First-principles data

DFT (r2SCAN) run on amorphous Ga-Zn oxide (Ga:Zn = 2:1), Ga atom (bonded to 4 O; 3.60 Å from the defect) at interstitial H (charge +1; as a hydroxyl; nearest metals Ga at 2.3 Å, Zn at 2.6 Å, Zn at 2.6 Å, Ga at 3.1 Å and Zn at 3.1 Å) (remark: not checked against measurements; a learned potential made the glass; without the cell's charged background, about 0.2 eV higher per unit of positive charge; with the core hole its sign may differ) finished: initial-state Ga 1s binding-energy shift (relative to its element's mean in the defect-free film) = -0.15 eV, initial-state Ga 1s binding-energy shift (relative to the same atom without the defect) = -0.10 eV
DFT (r2SCAN) run on amorphous Ga-Zn oxide (Ga:Zn = 5:1), Ga atom (bonded to 5 O; 3.48 Å from the defect) at an O vacancy holding one H (charge +1; as H on metal; the missing O was bonded to 2 Ga and 1 Zn; nearest metals Ga at 2.0 Å, Ga at 2.0 Å, Zn at 2.6 Å, Ga at 3.1 Å and Ga at 3.3 Å) (remark: not checked against measurements; a learned potential made the glass; without the cell's charged background, about 0.2 eV higher per unit of positive charge; with the core hole its sign may differ) finished: initial-state Ga 1s binding-energy shift (relative to its element's mean in the defect-free film) = 0.15 eV, initial-state Ga 1s binding-energy shift (relative to the same atom without the defect) = -0.02 eV
DFT (r2SCAN) run on am-Ga2O3, Ga atom (bonded to 4 O; 3.49 Å from the defect) at interstitial H (charge -1; as H on metal; nearest metals Ga at 1.5 Å, Ga at 2.6 Å, Ga at 3.4 Å, Ga at 3.4 Å and Ga at 3.5 Å) (remark: not checked against measurements; a learned potential made the glass; usually not the lowest form at this charge; without the cell's charged background, about 0.2 eV higher per unit of positive charge; with the core hole its sign may differ) finished: initial-state Ga 1s binding-energy shift (relative to its element's mean in the defect-free film) = -0.20 eV, initial-state Ga 1s binding-energy shift (relative to the same atom without the defect) = 0.03 eV
DFT (r2SCAN) run on a-In-Ga-O (cation ratio In:Ga = 1:2), Ga atom (neighbours O at 1.84, 1.86, 2.08 and 2.18 Å; H at 1.54 Å; nearest metal Ga at 3.08 Å; 1.54 Å from the defect) at an O vacancy with two H 3.5 and 4.1 Å away (charge 0; as two H on metals; the missing O was bonded to 1 In and 2 Ga; the metals nearest to the vacant site are Ga at 2.0 Å, In at 2.0 Å, Ga at 2.3 Å, In at 3.0 Å and In at 3.5 Å) (remark: not checked against measurements; a learned potential made the glass; with the core hole its sign may differ) finished: initial-state Ga 1s binding-energy shift (relative to its element's mean in the defect-free film) = 0.02 eV, initial-state Ga 1s binding-energy shift (relative to the same atom without the defect) = -0.16 eV
DFT (r2SCAN) run on a-Ga-Zn-O (cation ratio Ga:Zn = 1:1), Ga atom (bonded to 5 O; to 4 O without the defect; 2.43 Å from the defect) at an O vacancy holding two H (charge +2; as one H on metal and a hydroxyl; the missing O was bonded to 2 Ga and 1 Zn; nearest metals Ga at 1.5 Å, Zn at 2.4 Å, Ga at 2.5 Å, Zn at 3.1 Å and Zn at 3.3 Å) (remark: not checked against measurements; a learned potential made the glass; without the cell's charged background, about 0.2 eV higher per unit of positive charge; with the core hole its sign may differ) finished: initial-state Ga 1s binding-energy shift (relative to its element's mean in the defect-free film) = 0.04 eV, initial-state Ga 1s binding-energy shift (relative to the same atom without the defect) = 0.39 eV
DFT (r2SCAN) run on a-In-Ga-O (cation ratio In:Ga = 1:5), Ga atom (bonded to 4 O; 3.39 Å from the defect) at an O vacancy holding one H (charge +1; as H on metal; the missing O was bonded to 1 In and 2 Ga; nearest metals Ga at 2.0 Å, In at 2.1 Å, Ga at 3.0 Å, Ga at 3.1 Å and Ga at 3.6 Å) (remark: not checked against measurements; a learned potential made the glass; without the cell's charged background, about 0.2 eV higher per unit of positive charge; with the core hole its sign may differ) finished: initial-state Ga 1s binding-energy shift (relative to its element's mean in the defect-free film) = 0.88 eV, initial-state Ga 1s binding-energy shift (relative to the same atom without the defect) = 0.02 eV
DFT (r2SCAN) run on amorphous In-Ga-Zn oxide (In:Ga:Zn = 1:4:1), Ga atom (bonded to 5 O; to 4 O without the defect; 3.76 Å from the defect) at an O vacancy holding two H (charge 0; as two H on metals; the missing O was bonded to 2 Ga and 1 Zn; nearest metals Ga at 1.8 Å, Ga at 2.4 Å, Zn at 2.6 Å, Ga at 3.0 Å and Ga at 3.6 Å) (remark: not checked against measurements; a learned potential made the glass; includes a lasting rearrangement of the glass; with the core hole its sign may differ) finished: initial-state Ga 1s binding-energy shift (relative to its element's mean in the defect-free film) = -0.17 eV, initial-state Ga 1s binding-energy shift (relative to the same atom without the defect) = -0.44 eV
DFT (r2SCAN) run on amorphous indium gallium zinc oxide with an atomic ratio of In:Ga:Zn = 2:1:2, Ga atom (bonded to 4 O; 3.54 Å from the defect) at an O vacancy (charge +2; the missing O was bonded to 2 In and 1 Zn; nearest metals In at 2.2 Å, In at 2.3 Å, Zn at 2.5 Å, Zn at 2.9 Å and Ga at 3.5 Å) (remark: not checked against measurements; a learned potential made the glass; without the cell's charged background, about 0.2 eV higher per unit of positive charge; with the core hole its sign may differ) finished: initial-state Ga 1s binding-energy shift (relative to its element's mean in the defect-free film) = 0.40 eV, initial-state Ga 1s binding-energy shift (relative to the same atom without the defect) = 0.21 eV
DFT (r2SCAN) run on amorphous indium gallium zinc oxide with an atomic ratio of In:Ga:Zn = 2:1:1, Ga atom (bonded to 4 O; 2.80 Å from the defect) at interstitial H (charge +1; as a hydroxyl; nearest metals Ga at 2.4 Å, Ga at 2.6 Å, Ga at 2.8 Å, In at 3.1 Å and Zn at 3.1 Å) (remark: not checked against measurements; a learned potential made the glass; without the cell's charged background, about 0.2 eV higher per unit of positive charge; with the core hole its sign may differ) finished: initial-state Ga 1s binding-energy shift (relative to its element's mean in the defect-free film) = 0.50 eV, initial-state Ga 1s binding-energy shift (relative to the same atom without the defect) = -0.06 eV